Within harmonic transition-state theory on r2SCAN+rVV10//rev-vdW-DF2, the bond-breaking step that turns adsorbed HCN into adsorbed CN plus hydrogen adatom on Al/Sc-terminated Al3Sc(111) (remark: the same calculation in rev-vdW-DF2 missed its lab check on barriers) is found to have a log10 of the rate constant of the forward reaction in s⁻¹ at 200 °C of 1.6, a log10 of the rate constant of the forward reaction in s⁻¹ at 300 °C of 3.7, a log10 of the rate constant of the forward reaction in s⁻¹ at 400 °C of 5.1 and a log10 of the reactive sticking coefficient at 300 °C of 0.0. Ge on P's site in zinc-blende InP in F-43m was studied in HSE06 hybrid DFT (remark: not checked against measurements), where its zero-phonon line for electron capture in charge state 0 equals 1.04 eV, its Franck-Condon shift d_FC for capture of an electron by a center of charge 0 equals 0.22 eV, its average phonon energy ⟨ħω⟩ for electron trapping at a defect of charge 0 equals 25 meV, its lower bound on the Huang–Rhys factor S for electron capture in charge state 0 equals 8.8, its classical energy barrier to non-radiative electron capture by the defect in charge state 0 equals 0.76 eV and its emission maximum assuming radiative electron capture by a center of charge 0 equals 0.82 eV.